DFT results

Crystal	Symmetry	Theory	Inverse screening length μ [Å⁻¹]
wurtsalt ZnZrN2	-	a fit to the RPA's screening (on r²SCAN's bands)	1.43
Ba3Sn2O5S2	I4/mmm	a fit to the RPA's screening (on r²SCAN's bands)	1.35
Hg2GeSe4	P-42m	a fit to the RPA's screening (on r²SCAN's bands)	1.19
LiAl2AsS2	I-4m2	a fit to the RPA's screening (on r²SCAN's bands)	1.20
Sr4V2O4(Se2O5)(SeO3)4	Fdd2	a fit to the RPA's screening (on r²SCAN's bands)	1.34
AgMgBe2AlTe5	C2	a fit to the RPA's screening (on r²SCAN's bands)	1.16
ordered Ga0.25Al0.75Sb	I-42m	a fit to the RPA's screening (on r²SCAN's bands)	1.13
B7O3N5	R3m	a fit to the RPA's screening (on r²SCAN's bands)	1.63
cinnabar-type mercury selenide	-	a fit to the RPA's screening (on r²SCAN's bands)	1.22
LaAlN2	Pna21	a fit to the RPA's screening (on r²SCAN's bands)	1.35
MgBeO2	I-42d	a fit to the RPA's screening (on r²SCAN's bands)	1.44
SnP2O6	R-3	a fit to the RPA's screening (on r²SCAN's bands)	1.38